compound & space group & system & functional & D(E) averaged from about 0.4 eV below to about 0.4 eV above EF [states/eV per atom] \\
\hline
HfCu4Al & F-43m & neutral antisite hafnium on the copper sublattice, simulation box of 48 atoms & r²SCAN & 0.437 \\
Si11C3 & Cm & antimony dopant on a silicon site (site 7 of 11), 1 in every 33 substituted & PBEsol & 0.219 \\